| formula | space group | system | method | remark | result |
|---|---|---|---|---|---|
| NaAgF2 | #11 | +2% uniaxial strain parallel to [100] | HSE | - | computed min. direct gap 3.194 eV |
| Hf2Rh6C | Fm-3m | - | SCAN | doubtful: it includes the strain energy of another functional's geometry | formation enthalpy -0.78 eV atom⁻¹ |
| InAu2Bi | #6 | at a pressure of 8 GPa | HSEsol | doubtful: it relaxed to a cell whose proportions differ from the given one's by over 8% | average volume per atom 20.5 A^3/atom |
| KLaTe2 | #166 | - | GGA-PBEsol | - | formation enthalpy -1.45 eV atom⁻¹ |
| W2Nb5 | #166 | constrained to the Ta2Nb5 lattice | r²SCAN | - | mean density of states in a window of roughly ±0.2 eV centred on EF 1.136 states/eV per atom |
| Cs2Li2OIBr | #107 | - | HSE | - | average volume per atom 29.7 A^3/atom |
| c-boron arsenide | - | -3% uniaxial strain parallel to [001] | PBEsol+D3 | - | ΔE vs. the undeformed cell 9.275 meV/atom; σ (uniaxial, tension positive) -7.094 GPa |
| KBiNb2O6 | P4mm | - | GGA-PBEsol | without LO-TO splitting | highest optical phonon frequency at Γ 647 cm^-1 |
| ZrNiCuSi2 | #119 | under uniaxial strain of +2.4% in the [100] direction, other dimensions fixed | HSE | - | mean density of states in a window of roughly ±0.2 eV centred on EF 0.200 states/eV per atom; ΔE vs. the undeformed cell 6.377 meV/atom; σ (uniaxial, tension positive) 6.148 GPa |
| ordered Zr0.75Ti0.25S2 | #166 | - | r2SCAN+D3(BJ) | - | average volume per atom 22.4 A^3/atom |
| FeRh5 | #10 | - | r²SCAN | - | mean density of states in a window of roughly ±0.4 eV centred on EF 1.161 states/eV per atom; spin polarisation in the vicinity of the Fermi level 18.90 %; highest Γ-point phonon frequency of the simulation cell 255.9 cm^-1; largest single-site spin moment (m_max) 3.357 Bohr magnetons |
| Na2CdZnP2 | #187 | - | PET-OMat-S (machine-learned potential) | - | elastic stiffness c44 11.64 GPa; Poisson's ratio (Hill) 0.259; longitudinal wave velocity of the polycrystalline aggregate 4.158 km s⁻¹; S-wave velocity of the polycrystalline material 2.371 km s⁻¹; Debye temperature derived from elastic moduli 278.0 K |
| VTiTaO6 | #102 | - | r²SCAN | doubtful | hole effective mass (harmonic mean over directions) 2.130 m_e |
| Rb2Li4PSb | Pmm2 | - | PBEsol+D4 | - | computed VBM–CBM gap 0.66 eV |
| Na4TlI5 | Immm | - | r2SCAN+D4 | - | hole effective mass (harmonic mean over directions) 0.653 m_e |
| Mg5OTe4 | I-4m2 | - | r²SCAN | doubtful | hole effective mass (harmonic mean over directions) 0.655 m_e |